DFT results

[HSE06 (partly with r²SCAN force constants) + T-matrix and Boltzmann transport] 4H-SiC [P63mc], Cr at the C position, 4H polytype, quasi-cubic (k) C site, neutral, 2 unpaired electrons, Cr relaxed off the site, like an interstitial beside a vacancy, 1e20 defects/cm³, averaged over directions (remark: the same calculation in r2SCAN missed its lab check; leaves out scattering by the defect's spin or reorientation; from a small supercell, whose images affect the defect strongly): reduction of the lattice thermal conductivity at 300 K = 65 %, added thermal resistivity at 300 K = 4.0 m K/kW